With r2SCAN on r2SCAN+rVV10 geometries, we obtain for an O atom (in C5H7O2; bonded to C, and to Al of the surface; one of 2 alike) of the adsorbed product of the step Cu(acac)2 → Cu(acac)* + acac* on Al(111) (clean surface) (coverage 0.91 per nm²) (remark: the product may have lower forms) a ground-state Bader charge of O of -1.39 e, a Bader charge on O in the core-hole state, including the charge of the hole of -0.85 e and a number of electrons gained by the adsorbate on core-hole formation from Bader analysis, which overestimates the charge transfer of 0.76. With rev-vdW-DF2, we obtain for the elementary step Si2H6* → SiH3SiH2* + H* on the Si termination of tetragonal MoSi2(112) at 8.1 nm⁻² Cl precoverage (1.24 nm² cell) (remark: this method missed its lab check on clean surfaces' barriers; the layer has a lower arrangement that the search missed; the saddle has no imaginary mode on a rigid slab; the surface itself rearranges; the layer rearranges into a higher form than its reference, and a lower one may exist; may include a further rebuilding of the surface) a transition-state energy relative to the gas-phase reactant of 0.38 eV and a transition-state destabilization relative to the clean surface, both energies referenced to the gas (positive = less stable) of 0.36 eV.